DFT results

With derived from r2SCAN and from AFQMC on cohesion (with the RPA's size correction), we obtain for Be<sub>4</sub>SiN<sub>4</sub> [Pmm2] a cohesive energy per unit volume (AFQMC) of 0.743 eV/Å³. With derived from r2SCAN and from AFQMC on cohesion (with the RPA's size correction), we obtain for Mg2C3 [Pnnm] a cohesive energy per unit volume (AFQMC) of 0.404 eV/Å³. With derived from r2SCAN and from AFQMC on cohesion (with the RPA's size correction), we obtain for beta-diantimony tetroxide a cohesive energy per unit volume (AFQMC) of 0.330 eV/Å³. Calculations on aluminum antimonate [Cmmm] with derived from r2SCAN and from AFQMC on cohesion (with the RPA's size correction) yield a cohesive energy per unit volume (AFQMC) of 0.513 eV/Å³. Calculations on α-sodium metaaluminate [R-3m] with derived from r2SCAN and from AFQMC on cohesion (with the RPA's size correction) yield a cohesive energy per unit volume (AFQMC) of 0.574 eV/Å³. With derived from r2SCAN and from AFQMC on cohesion (with the RPA's size correction), we obtain for chalcopyrite beryllium silicon nitride [I-42d] a cohesive energy per unit volume (AFQMC) of 0.709 eV/Å³. With derived from r2SCAN and from AFQMC on cohesion (with the RPA's size correction), we obtain for beta-trilithium phosphate [Pmn2<sub>1</sub>] a cohesive energy per unit volume (AFQMC) of 0.528 eV/Å³. Calculations on beta-strontium cyanamide with derived from r2SCAN and from AFQMC on cohesion (with the RPA's size correction) yield a cohesive energy per unit volume (AFQMC) of 0.328 eV/Å³. Calculations on delafossite copper gallium oxide with derived from r2SCAN and from AFQMC on cohesion (with the RPA's size correction) yield a cohesive energy per unit volume (AFQMC) of 0.423 eV/Å³. Calculations on wurtzite gallium(III) nitride [P6<sub>3</sub>mc] with derived from r2SCAN and from AFQMC on cohesion (with the RPA's size correction) yield a cohesive energy per unit volume (AFQMC) of 0.405 eV/Å³. Calculations on MgGe(BO<sub>3</sub>)<sub>2</sub> [R-3] with derived from r2SCAN and from AFQMC on cohesion (with the RPA's size correction) yield a cohesive energy per unit volume (AFQMC) of 0.685 eV/Å³. Calculations on bromellite (beryllia) with derived from r2SCAN and from AFQMC on cohesion (with the RPA's size correction) yield a cohesive energy per unit volume (AFQMC) of 0.905 eV/Å³.